Relaxed structures from a DFT study of these cases:
- bulk wurtzite AlN; stress-free
- bulk fcc Pt; stress-free
- a shorted capacitor of wurtzite AlN (0001) between Pt(111) electrodes; 8 cation planes thick, fcc Pt strained to fit the film, abrupt single-domain model

They can include metastable forms, forms that only their symmetry keeps from distorting, and reference structures, such as a clean host or a free molecule. Many lattices were held, and may come from another functional. Learned potentials proposed many of the starting structures, and made any amorphous part.

A periodic stack of film and electrode (24 Al, 1 H, 24 N and 20 Pt atoms), relaxed in r2SCAN+rVV10 with its third lattice vector free:
69
Lattice="0 5.3705 0 -4.651 2.6853 0 1.1838 -2.8115 32.2245" pbc="T T T"
Al -1.42 2.481 0.02
Al -4.522 7.853 0.019
N -2.97 5.168 1.81
N -1.422 2.479 1.906
N -4.525 7.854 1.906
Al -1.433 0.685 2.462
Al -2.972 3.389 2.457
Al -4.512 6.056 2.456
N -1.429 0.686 4.357
N -2.972 3.384 4.355
N 0.136 3.371 4.355
Al 0.129 -0.205 4.936
Al -1.422 2.48 4.935
Al -2.973 5.165 4.954
N 0.131 -0.206 6.836
N -1.419 2.48 6.836
N -2.97 5.165 6.847
Al -1.417 0.69 7.427
Al -2.97 3.373 7.428
Al 0.13 3.375 7.428
N -1.415 0.688 9.327
N -2.966 3.372 9.327
N 0.133 3.374 9.327
Al 0.135 -0.207 9.917
Al -1.416 2.478 9.917
Al -2.967 5.164 9.914
N 0.138 -0.207 11.816
N -1.412 2.477 11.816
N -2.963 5.163 11.815
Al -1.412 0.687 12.404
Al -2.962 3.373 12.404
Al 0.138 3.373 12.404
N -1.412 0.687 14.303
N -2.959 3.373 14.302
N 0.139 3.375 14.304
Al 0.142 -0.203 14.89
Al -1.409 2.476 14.891
Al -2.963 5.163 14.89
N 0.145 -0.191 16.79
N -1.403 2.466 16.792
N -2.978 5.161 16.787
Al -1.431 0.658 17.417
Al -2.93 3.374 17.421
Al 0.126 3.403 17.403
H 0.119 1.64 19.011
Pt -1.448 4.335 19.713
Pt -1.483 1.618 19.84
Pt -3.727 2.983 19.861
Pt -3.785 5.719 19.852
Pt -0.629 0.24 22.314
Pt -2.944 1.587 22.295
Pt -0.612 2.928 22.285
Pt -2.941 4.265 22.328
Pt 0.565 -1.675 24.686
Pt -1.759 2.35 24.674
Pt -1.773 -0.338 24.763
Pt 0.558 1 24.764
Pt -0.582 3.032 27.023
Pt -2.961 1.671 27.071
Pt -0.579 0.376 27.2
Pt -2.878 4.376 27.205
Pt -1.776 2.358 29.309
Pt 0.437 -1.726 29.617
Pt -1.81 -0.213 29.644
Pt 0.635 0.937 29.644
N -1.785 0.504 31.688
N -3.389 3.282 31.689
N -0.183 3.282 31.665
Al -1.787 2.356 32.084

A periodic stack of film and electrode (24 Al, 1 H, 24 N and 20 Pt atoms), relaxed in r2SCAN+rVV10 with its third lattice vector free:
69
Lattice="0 5.3705 0 -4.651 2.6853 0 3.037 -0.01 32.495" pbc="T T T"
Al -1.288 2.478 0.01
Al -2.868 5.215 0.01
N -4.444 7.851 1.846
N -1.315 2.488 1.903
N -2.874 5.187 1.902
Al -2.885 3.381 2.457
Al 0.225 3.393 2.485
Al -1.32 6.068 2.485
N -2.883 3.381 4.361
N 0.223 3.388 4.378
N -1.323 6.068 4.378
Al -1.329 2.49 4.96
Al -2.878 5.171 4.96
Al 0.224 5.175 4.97
N -1.329 2.491 6.858
N -2.878 5.174 6.857
N 0.224 5.176 6.863
Al 0.223 3.385 7.449
Al -1.328 6.072 7.449
Al -2.878 3.386 7.452
N -2.88 3.386 9.345
N 0.22 3.386 9.345
N -1.33 6.071 9.345
Al -1.331 2.491 9.934
Al -2.88 5.176 9.935
Al 0.22 5.176 9.934
N -1.332 2.493 11.827
N -2.881 5.177 11.828
N 0.22 5.178 11.828
Al -2.88 3.388 12.419
Al 0.219 3.387 12.414
Al -1.331 6.074 12.415
N -2.881 3.388 14.315
N 0.217 3.386 14.306
N -1.333 6.074 14.307
Al -1.327 2.49 14.903
Al -2.883 5.183 14.898
Al 0.214 5.175 14.894
N -1.331 2.49 16.804
N -2.886 5.18 16.794
N 0.217 5.178 16.786
Al -2.887 3.388 17.385
Al -1.332 6.062 17.446
Al 0.216 3.398 17.451
Pt 1.621 3.423 19.735
Pt -0.722 4.754 19.748
Pt -0.685 2.059 19.751
Pt 1.624 0.729 19.862
Pt 0.164 3.304 22.164
Pt -2.159 7.326 22.183
Pt -2.172 4.646 22.327
Pt 0.147 5.986 22.321
Pt -1.02 2.699 24.523
Pt 1.297 4.048 24.517
Pt 1.301 1.356 24.801
Pt -1.032 5.386 24.812
Pt 0.142 3.37 26.832
Pt 2.47 4.709 26.834
Pt 2.474 2.027 27.348
Pt 0.148 6.057 27.33
Pt -1.008 2.708 29.21
Pt 1.281 4.016 29.188
Pt 1.361 1.241 29.81
Pt -1.084 5.484 29.816
H 0.212 3.405 31.055
N -1.373 6.025 31.892
N 1.688 6.093 31.892
N 0.173 3.383 32.09
Al -1.425 7.831 32.41
